1. gas-phase reaction Al(CH3)Cl2 → Al(CH3)Cl + Cl: a collision-limit estimate on ωB97M(2)//PBE0-D3(BJ) with Lindemann falloff (remark: not checked against measurements) log10(k_max / s⁻¹) at 300 °C in 100 Pa N2, with k_max an upper bound on the rate constant -28.5
2. the gas-phase reaction CH3CH2N(CH3)CH3 → N(CH3)2 + C2H5: a collision-limit estimate on PBE0-D3(BJ) with Lindemann falloff (remark: not checked against measurements) log10(k_max / s⁻¹) at 300 °C in 100 Pa N2, with k_max an upper bound on the rate constant -7.7